Simulation summary

| crystal | space group | case | functional | remark | electron affinity (EA) [eV] |
|---|---|---|---|---|---|
| Ga4AlP4As | I-4m2 | (100) surface, 3.9 Å film | DFT (r2SCAN) | - | 3.35 |
| ordered AlP0.5As0.5(11-20) slab | R-3m, rhombohedral | 7.2-Å-thick slab | r²SCAN+D4 | - | 4.80 |
| SSeW | Pm, monoclinic | atomically thin sheet, 1-layer slab | TASK | - | 3.56 |
| ordered MoSe1.5Te0.5 | P2/m, monoclinic | atomically thin sheet, 2L | DFT-LDA | - | 3.94 |
| MgBe2P2 | P-3m1 | (11-20) surface, 9.1 Å film | BLYP | - | 3.61 |
| LiLa2SbO6 | P21/c | (010) surface, 5.7 Å film | DFT (r2SCAN) | - | 2.80 |
| AgS2Y(001) slab | P-42_1m, tetragonal | 12.2-Å-thick slab | HISS | - | 3.06 |
| PPtS(001) slab | P2_13, cubic | 11.6-Å-thick slab | sX-LDA | doubtful: this k-mesh is coarse for a metal | 5.50 |
| RhTeCl | C2/m | sheet, 3 layers | r²SCAN+D3(BJ) | - | 4.42 |
| HfK2Li2Se4(010) slab | C2/m, monoclinic | 6.0-Å-thick slab | hybrid DFT (HSE06) | - | 2.21 |
| GeO2 | Pnma | (001) surface, 12.2 Å film | r²SCAN+rVV10 | - | 6.45 |
| ordered Mg0.5Cd0.5S(110) slab | Pmc2_1, orthorhombic | 14.1-Å-thick slab | DFT-LDA | - | 4.34 |
| F4KMoNaO2(100) slab | P4/nmm, tetragonal | 6.0-Å-thick slab | HISS | - | 4.20 |
| AuBr3K(100) slab | C2/m, monoclinic | 21.5-Å-thick slab | optB88-vdW | - | 5.14 |
| CdGeK2O4(100) slab | I-4, tetragonal | 14.7-Å-thick slab | HISS | - | 2.79 |
| In2TeS | Pmn21 | (110) surface, 9.4 Å film | hybrid DFT (HSE06) | - | 3.91 |